Simulation summary

Q: What does r2SCAN+rVV10 give for CuMoO4 (space group Cmcm)?
A: The E_f is -1.6 eV/atom.
In the lab, CuMoO4 (P-1) shows a formation enthalpy of -225 kcal/mol (298 K).

Task: estimate the r2SCAN meta-GGA result for PtCo2Fe13 (space group P4/mmm).
Answer: E_f -0.1 eV/atom

Task: estimate the rev-vdW-DF2 result for Pb5SnO8 (space group P-1).
Answer: E_f -1.3 eV/atom

Q: What does r2SCAN meta-GGA give for AgPSe (space group Pnma)?
A: The E_f is -0.1 eV/atom.

Q: What does r2SCAN+D3(BJ)-ATM give for Sr2Pt2Pd2P3 (space group I-4m2) (remark: doubtful: it includes the strain energy of another functional's geometry)?
A: The E_f is -1.1 eV/atom.

Q: What does PET-MAD-S 1.6 (machine-learned potential) give for AuCsC2 (space group P4/mmm)?
A: The E_f is 0.1 eV/atom.

Task: estimate the GGA-PBEsol result for AlIn2NP2 (space group Imm2).
Answer: E_f -0.2 eV/atom

Task: estimate the PET-MAD-S 1.6 (machine-learned potential) result for Zn2IrY8 (space group C2/m).
Answer: E_f -0.3 eV/atom

Q: What does GGA-PBEsol give for Cu2HgSnS4 (space group I-42m)?
A: The E_f is -0.4 eV/atom.

Q: What does r2SCAN meta-GGA give for CsClF6 (space group R-3)?
A: The E_f is -1.3 eV/atom.

Q: What does DFT-LDA give for Y6PSe3S2 (space group C2/m) (remark: doubtful: it includes the strain energy of another functional's geometry)?
A: The E_f is -2.1 eV/atom.

Task: estimate the PET-OMAD-S (machine-learned potential) result for Sn6SiGe3 (space group R3m).
Answer: E_f 0.1 eV/atom